Calculated properties

Crystal & System & Method & Remark & Result \\
\hline
a free-standing (001) film of 3 cation layers cut from polar orthorhombic (Pca21) HfO2 & polar axis c, with 1 × (OH⁻ added on the positive face and H⁺ added on the negative face) per 26 Å² cell & HSE06 on r2SCAN+rVV10 geometries & not checked against measurements; sensitive to the arrangement of H; the k-mesh can miss a band edge & ionisation energy (polarization's positive face) 6.89 eV; ionisation energy (polarization's negative face) 7.14 eV; electron affinity (polarization's positive face) 2.08 eV; electron affinity (polarization's negative face) 2.34 eV; calculated band gap (counting any surface states) 4.8 eV \\
free-standing ZrO2 slab (parent phase: antipolar orthorhombic Pbca, orientation: (210), cation layers: 8) & indexed on a 10.1 × 5.3 × 5.1 Å cell, bare & r2SCAN+rVV10 & not checked against measurements; the k-mesh can miss a band edge & ionisation energy (mean of both faces) 5.90 eV; electron affinity (mean of both faces) 1.92 eV; calculated band gap (counting any surface states) 4.0 eV \\